Simulation summary

Formula; Symmetry; System; Method; Remark; Ionization energy [eV]
InGa3PAs3(010) surface; P1; slab thickness = 4.0 Å; HSE06; -; 5.72
Ca2SCl2; R-3m; sheet, 1 layer; r2SCAN+D4; -; 7.37
PbAt2; R-3m; two-dimensional (2D) nanosheet, 1 ML; HSE06; -; 6.37
cubic CaZrF6; Fm-3m; (001) surface, 12.8 Å film; HSE06; -; 10.99
InGaSTe; P-3m1; two-dimensional (2D) nanosheet, 2 ML; r2SCAN+rVV10; -; 4.89
SrCaHgP2(010) surface; Cmc2_1; slab thickness = 8.3 Å; r2SCAN+D4; -; 2.63
Rh2O3(II)-type gallium oxide(100) surface; -; slab thickness = 11.0 Å; PBEsol; -; 6.61
LiScF4; I41/a; (001) surface, 12.5 Å film; r²SCAN; -; 9.70
Sc2InAl2N5(010) surface; Imm2; slab thickness = 8.8 Å; AM05; -; 4.02
Cs2LiCrBr6; P-3m1; (11-20) surface, 11.2 Å film; vdW-DF2; -; 6.01
CuC4NH3I; P-1; two-dimensional (2D) nanosheet, 1 ML; LDA; -; 4.47
YHOSe; P21/m; (010) surface, 17.8 Å film; HSE06; -; 5.27
CdHg4STe4(100) surface; Imm2; slab thickness = 9.0 Å; r²SCAN; -; 5.32
Yb2OS2; P21/c; (010) surface, 6.7 Å film; r²SCAN; 4f levels left out; 6.19
ZnTa2O6; P42/mnm; (001) surface, 4.6 Å film; AM05; -; 7.87
Pt2SSe2Te; P21; sheet, 3 layers; HSE06; doubtful; 6.17
Rb2CaCl2I2(100) surface; I4/mmm; slab thickness = 8.0 Å; r²SCAN; -; 5.50
Lu2TlF7; Cmmm; (100) surface, 13.7 Å film; HISS; -; 8.93
MgCd2SSe2(100) surface; Immm; slab thickness = 7.8 Å; HSE06; -; 5.73
MgCd3STe3(11-20) surface; P3m1; slab thickness = 11.1 Å; LDA; -; 5.55
LuScS2Br2; Pmm2; sheet, 1 layer; HISS; -; 7.88
LaHCl2; R3m; two-dimensional (2D) nanosheet, 3 ML; optB88-vdW; -; 7.80
Mg2V3O8(100) surface; C2/m; slab thickness = 4.9 Å; HISS; doubtful: this k-mesh is coarse for a metal; 5.47
K2Na2ThO4(001) surface; C2/m; slab thickness = 21.3 Å; rMS-RPBEl; -; 2.40